Within GGA-PBEsol, Mn2Ti3GaS8 in R-3m (remark: not the ground state) is found to have a minimum optical phonon frequency ω_min at the Γ point (imaginary modes negative) of 73.17 cm-1. Sc2Ga2SnO8 in C2/m was studied in MACE-MPA-0 (machine-learned potential), where its minimum optical phonon frequency ω_min at the Γ point (imaginary modes negative) equals 57.16 cm-1. ZrIr2Co in P4/mmm was studied in HSE, where its minimum optical phonon frequency ω_min at the Γ point (imaginary modes negative) equals 147.0 cm-1. V2FeNi5 in Cmmm was studied in MACE-MPA-0 (machine-learned potential), where its minimum optical phonon frequency ω_min at the Γ point (imaginary modes negative) equals 104.6 cm-1. dhcp aluminum in P63/mmc was studied in GGA-PBEsol, where its minimum optical phonon frequency ω_min at the Γ point (imaginary modes negative) equals 84.86 cm-1. Within MACE-MPA-0+D3(BJ) (machine-learned potential), C18H8N4O2 in P21/c (at 2 GPa) is found to have a minimum optical phonon frequency ω_min at the Γ point (imaginary modes negative) of 37.42 cm-1. C9H10As2 in P21 was studied in rVV10, where its minimum optical phonon frequency ω_min at the Γ point (imaginary modes negative) equals 21.73 cm-1. CuPt3Au3In3 in P3m1 was studied in PET-OMat-S (machine-learned potential), where its minimum optical phonon frequency ω_min at the Γ point (imaginary modes negative) equals 28.60 cm-1. Ba2HgBi2 in Ibam was studied in SevenNet-l3i5 (machine-learned potential), where its minimum optical phonon frequency ω_min at the Γ point (imaginary modes negative) equals 25.10 cm-1. Within MACE-MPA-0+D3(BJ) (machine-learned potential), Sb3Se3O2 in I4/mmm is found to have a minimum optical phonon frequency ω_min at the Γ point (imaginary modes negative) of -85.66 cm-1. YPd2Sn2 in P4/nmm was studied in PET-OMat-S (machine-learned potential), where its minimum optical phonon frequency ω_min at the Γ point (imaginary modes negative) equals 30.37 cm-1. Within GGA-PBEsol, PuOs2Sn2 in I4/mmm is found to have a minimum optical phonon frequency ω_min at the Γ point (imaginary modes negative) of -57.37 cm-1. Within GGA-PBEsol, SrAlGeH in P3m1 (+1% biaxial strain in the (10-10) plane) is found to have a minimum optical phonon frequency ω_min at the Γ point (imaginary modes negative) of 116.0 cm-1. Ru2Sn3Pb in Fmm2 was studied in PET-OMat-S (machine-learned potential), where its minimum optical phonon frequency ω_min at the Γ point (imaginary modes negative) equals 75.61 cm-1. ZrFe5B2 in Immm was studied in PET-OMat-S (machine-learned potential), where its minimum optical phonon frequency ω_min at the Γ point (imaginary modes negative) equals 118.1 cm-1. Within GGA-PBEsol, La2Rh4FeSb3 in P-4m2 is found to have a minimum optical phonon frequency ω_min at the Γ point (imaginary modes negative) of 61.19 cm-1. Within PET-OMat-S (machine-learned potential), MgYAg2 in P4/mmm is found to have a minimum optical phonon frequency ω_min at the Γ point (imaginary modes negative) of 81.74 cm-1. Within GGA-PBEsol, Ca2MgO3 in P-3m1 is found to have a minimum optical phonon frequency ω_min at the Γ point (imaginary modes negative) of 163.8 cm-1, a mean electronic dielectric constant ε∞ of 3.748, a direction-averaged n(0) of 1.936 and a birefringence (ne − no) of -0.003. Au4Ge in I-42m was studied in PET-OMat-S (machine-learned potential), where its minimum optical phonon frequency ω_min at the Γ point (imaginary modes negative) equals -27.48 cm-1. Pt6NiBi in P4/mmm was studied in HSE03 (remark: doubtful: the run may have ended in a false, metastable or unconverged electronic or spin state), where its minimum optical phonon frequency ω_min at the Γ point (imaginary modes negative) equals -172.2 cm-1. Ag2MgZrSeS3 in Pm was studied in r²SCAN, where its minimum optical phonon frequency ω_min at the Γ point (imaginary modes negative) equals 35.35 cm-1. LiVRuSi in F-43m was studied in SG4, where its minimum optical phonon frequency ω_min at the Γ point (imaginary modes negative) equals 253.3 cm-1. Within MACE-MPA-0 (machine-learned potential), dimanganese nitride (Mn2N) in P-31m is found to have a minimum optical phonon frequency ω_min at the Γ point (imaginary modes negative) of 100.5 cm-1. Within PET-OMat-S+D3(BJ) (machine-learned potential), C6H3Cl2NO2 in P21/m is found to have a minimum optical phonon frequency ω_min at the Γ point (imaginary modes negative) of 27.64 cm-1. Within r2SCAN+D3(BJ), C6H16ClN in P31c (pressurized to 1 GPa) is found to have a minimum optical phonon frequency ω_min at the Γ point (imaginary modes negative) of 43.11 cm-1. HfTaW2Si4 in Pmmm was studied in PET-OMat-S (machine-learned potential), where its minimum optical phonon frequency ω_min at the Γ point (imaginary modes negative) equals -142.7 cm-1. EuCo4P3 in P4/mmm was studied in SevenNet-0 (machine-learned potential), where its minimum optical phonon frequency ω_min at the Γ point (imaginary modes negative) equals 50.00 cm-1. YGa3Al2N6 in C222 was studied in PET-OMAD-S (machine-learned potential), where its minimum optical phonon frequency ω_min at the Γ point (imaginary modes negative) equals 139.1 cm-1. Zr2Ti2Si3 in C2/m was studied in PET-OMat-S (machine-learned potential), where its minimum optical phonon frequency ω_min at the Γ point (imaginary modes negative) equals 123.1 cm-1. Fe2Ni9Sn in P4/mmm was studied in GGA-PBEsol, where its minimum optical phonon frequency ω_min at the Γ point (imaginary modes negative) equals 102.3 cm-1. Au2Ag3 in P2/m was studied in SevenNet-l3i5 (machine-learned potential), where its minimum optical phonon frequency ω_min at the Γ point (imaginary modes negative) equals 43.75 cm-1. Within GGA-PBEsol, Pd3Au3In2 in Pmmm is found to have a minimum optical phonon frequency ω_min at the Γ point (imaginary modes negative) of 71.65 cm-1, a reflectance (589 nm) of 60.54 %, a refractive index at a wavelength of 589 nm of 2.433, a k (589 nm) of 3.588 and a k (193 nm) of 1.796.